Computed values

1. MnCo4Ge6 (space group I-42m): PET-OMat-S (machine-learned potential) bulk modulus B 144 GPa
2. BaSr2CaO4 (space group P4/mmm): DFT (PBEsol) bulk modulus B 92 GPa
3. Sc3RuPd2 (space group P4/mmm): PET-OMAD-S (machine-learned potential) bulk modulus B 121 GPa
4. Sc2Ir6B (space group Fm-3m): DFT (PBEsol) bulk modulus B 274 GPa
5. Fe2PtPd (space group P4/mmm): PET-OMat-S (machine-learned potential) bulk modulus B 120 GPa
6. HfTiB4 (space group I-4m2): SevenNet-0+D3(BJ) (machine-learned potential) bulk modulus B 270 GPa
7. La8P4S3 (space group C2/m): PET-OMat-S (machine-learned potential) bulk modulus B 64 GPa
8. YRu2GeSi (space group I4mm): PET-OMat-S (machine-learned potential) bulk modulus B 143 GPa
9. Ba4Sr3MgSi4 (space group Pm): DFT (r2SCAN) bulk modulus B 30 GPa
10. Pt6Al7InSi (space group P1): MACE-MPA-0 (machine-learned potential) bulk modulus B 151 GPa
11. Y3ScRh4Te4 (space group P-43m): MACE-MPA-0+D3(BJ) (machine-learned potential) bulk modulus B 126 GPa
12. Ag8Ga (space group I4/mmm): DFT (PBEsol) bulk modulus B 117 GPa